Bi(CO3)F (P-62m) | r²SCAN | density: 6.76 g/cc
CrCo2Pt9 (P4/mmm) | r²SCAN | density: 18.3 g/cc
Y3Mg7Cu2 (R-3m) | r²SCAN | density: 3.39 g/cc
TlMo6S8 (R-3) | r²SCAN | density: 5.86 g/cc